Computed values

- GaAlNAs (P3m1): vdW-DF-cx energy of formation -0.4 eV per atom
- Fe3CoPd3 (Cm): PET-OMat-S (machine-learned potential) energy of formation 0.0 eV per atom